Q: What does RPBE//r²SCAN+rVV10 give for the reaction O-H* + SiH3Cl → O-SiH3* + HCl (first ligand exchange) on amorphous SiO2 with 4.1 × 10¹⁴ OH groups/cm² (1.45 nm² cell) (remark: not checked against measurements; one patch of a glass that a learned potential made)?
A: The energy change on reactant adsorption (adsorbed minus separated) is 0.07 eV, the E_rxn (non-interacting reactants to non-interacting products) is 0.20 eV, the ΔE from infinitely separated reactants to infinitely separated products for the best of the sites tested is 0.08 eV, the energy of the adsorbed products relative to the separated reactants, prior to desorption is 0.15 eV and the ΔE for desorption of the volatile product is 0.05 eV.